DFT results

* R3m InGaZnO<sub>4</sub> with 11.1% of the Zn atoms replaced by Ce (1.4×10²¹ cm⁻³), periodically doped crystal, Ga and Zn segregated by layer, neutral dopants, cell held at the pristine r2SCAN size and shape, no spin-orbit interaction: DFT-r2SCAN (remark: not checked against measurements) mean energy of the lowest majority-spin Ce f level in the conduction band (above the valence band edge) 3.16 eV, bottom of the lowest majority-spin Ce f level in the conduction band (above the valence band edge) 3.15 eV, top of the lowest majority-spin Ce f level in the conduction band (above the valence band edge) 3.16 eV, filling of the lowest majority-spin Ce f level in the conduction band 90 %, share on Ce of the lowest majority-spin Ce f level in the conduction band 98 %